DFT results

HfO<sub>2</sub>/SiO<sub>2</sub> bilayer on (110) silicon, Hf atom (bonded to 6 O at 2.03 to 2.27 Å; 2.2 Å from the defect's centre; 3.2 Å into the amorphous HfO2 from the SiO2/HfO2 interface nearest the channel's upper face) at an O vacancy (charge +2; 2.9 Å into the amorphous HfO2 from the SiO2/HfO2 interface nearest the channel's upper face) in a stack | r²SCAN ΔSCF on HSE06 geometries (remark: atoms' shifts narrowly missed their lab check; one small model of the interface; atoms move off their sites; the defect has rebonded away from its first site; a final state kept from drawing electrons into an empty level; the frozen core made Hf's shifts 21% too large in test molecules) | ΔE<sub>B</sub>(Hf 4f) referenced to the average line position inside the a-HfO<sub>2</sub> layer without the defect: 0.60 eV